Computed values

- SrTl2 in P63/mmc: DFT (r2SCAN) shear modulus 21 GPa, Young's modulus 52 GPa
- beta-zirconium nitride iodide: r2SCAN+rVV10 shear modulus 26 GPa, Young's modulus 68 GPa
- ZrTi3O8 in Cmmm: r2SCAN+U shear modulus 113 GPa, Young's modulus 290 GPa
- RbPtSn2 in Cmcm: r2SCAN+rVV10 shear modulus 19 GPa, Young's modulus 48 GPa
- LaGaOS2 in Pbcm: r2SCAN+rVV10 shear modulus 42 GPa, Young's modulus 110 GPa
- Zr2BS MAX phase: DFT (r2SCAN) shear modulus 108 GPa, Young's modulus 260 GPa
- TlSc3N2 in P63/mmc: DFT (r2SCAN) shear modulus 90 GPa, Young's modulus 219 GPa
- copper zinc silicon selenide in Pc: r2SCAN+rVV10 shear modulus 31 GPa, Young's modulus 82 GPa
- indium oxyhydroxide in Pmn21: DFT (r2SCAN) shear modulus 67 GPa, Young's modulus 173 GPa
- Gd3InO6 in Ia-3: DFT (r2SCAN) shear modulus 54 GPa, Young's modulus 144 GPa
- Mn2Al3 in P4132: DFT (r2SCAN) shear modulus 62 GPa, Young's modulus 149 GPa
- Bi3SbTe6 in R3m: r2SCAN+D4 shear modulus 17 GPa, Young's modulus 43 GPa
- Tl4SiS4 in Cc: DFT (r2SCAN) shear modulus 7 GPa, Young's modulus 18 GPa
- Pd2AgAu in R3m: DFT (r2SCAN) shear modulus 44 GPa, Young's modulus 122 GPa
- TlRe3Se4Cl2 in P-1: r2SCAN+rVV10 shear modulus 16 GPa, Young's modulus 42 GPa
- CaMgS2 in P3m1: DFT (r2SCAN) shear modulus 19 GPa, Young's modulus 50 GPa
- LiSc2Rh3 in P4/mmm: DFT (r2SCAN) shear modulus 54 GPa, Young's modulus 142 GPa
- ScAuAl2 in Cmcm: r2SCAN+rVV10 shear modulus 62 GPa, Young's modulus 158 GPa
- ScMn2Al5 in I4/mmm, no spin: DFT (r2SCAN) shear modulus 61.3 GPa, Young's modulus 156 GPa
- strontium selenogallate in Cccm: DFT (r2SCAN) shear modulus 21 GPa, Young's modulus 51 GPa
- triclinic strontium pyrovanadate: DFT (r2SCAN) shear modulus 25 GPa, Young's modulus 67 GPa
- HfCoSi in Pnma: DFT (r2SCAN) shear modulus 106 GPa, Young's modulus 266 GPa
- La5PdSe4 in I4/mmm: r2SCAN+rVV10 shear modulus 33 GPa, Young's modulus 85 GPa
- CeHfO4 in C2/c: DFT (r2SCAN) shear modulus 70 GPa, Young's modulus 181 GPa
- double perovskite LiLa2TaO6: DFT (r2SCAN) shear modulus 57 GPa, Young's modulus 145 GPa
- BiIn2S4 in P4/nnc: DFT (r2SCAN) shear modulus 13 GPa, Young's modulus 33 GPa
- InGeSb in P-3m1: r2SCAN+rVV10 shear modulus 24 GPa, Young's modulus 62 GPa
- Ta4NbOs3 in Pmmm: DFT (r2SCAN) shear modulus 121 GPa, Young's modulus 317 GPa
- K2CuAsSe4 in Fddd: DFT (r2SCAN) shear modulus 8 GPa, Young's modulus 21 GPa
- Cs2MnS2 in Ibam: r2SCAN+rVV10 shear modulus 6 GPa, Young's modulus 18 GPa
- Sc5Si4 in P41212: DFT (r2SCAN) shear modulus 62 GPa, Young's modulus 154 GPa
- RbAs in P212121: DFT (r2SCAN) shear modulus 8 GPa, Young's modulus 20 GPa